Computed values

crystal; space group; case; theory; remark; result
β1-AlCu3; Fm-3m, no. 225; Ag replacing Al, 1 in 8; r²SCAN; -; DOS within ~0.4 eV of EF 0.260 states/eV per atom
MoN6W5; P3m1, no. 156; neutral W vacancy (site 5 of 5), 48-atom cell; HSE03; -; DOS within ~0.4 eV of EF 0.521 states/eV per atom
As3Rh6SiSr; P-6m2, no. 187; neutral As on the Rh site (12-fold site), 33-atom cell; HSE; -; DOS within ~0.4 eV of EF 0.346 states/eV per atom
Si3Y4Zr; P-31m, no. 162; Hf replacing Zr, 1 in 4; SCAN; -; DOS within ~0.4 eV of EF 0.669 states/eV per atom
Mg3YZn3; P63/m, no. 176; -; HSE; -; DOS within ~0.4 eV of EF 0.306 states/eV per atom
Ti2InN; P63/mmc; -; HSE; doubtful: the k-mesh, or the interpolation on it, may be too coarse; DOS within ~0.4 eV of EF 0.349 states/eV per atom
Au6MgZr; C2/m, no. 12; -; AM05; -; DOS within ~0.4 eV of EF 0.368 states/eV per atom
Co4FeZr; F-43m, no. 216; neutral Fe vacancy, 24-atom cell; GGA-PBEsol; -; "DOS within ~0.4 eV of EF 1.259 states/eV per atom; degree of spin polarisation around EF -56.02 %; net spin magnetisation per cell 26.58 Bohr magnetons; maximum site-projected spin moment 2.862 Bohr magnetons"